Calculated properties

| Formula | System | Functional | Unit-cell edge length a [Å] | Unit-cell edge length c [Å] | ⟨d_NN⟩ (dopant site, 4-fold coordination) [Å] | Relative variation of the volume per atom [%] |
|---|---|---|---|---|---|---|
| CuPt-ordered Ga0.5Al0.5As | selenium at the arsenic position (next to 1 Al and 3 Ga), 1 in 14 | PBE | 4.083 | 20.00 | 2.590 | 1.186 |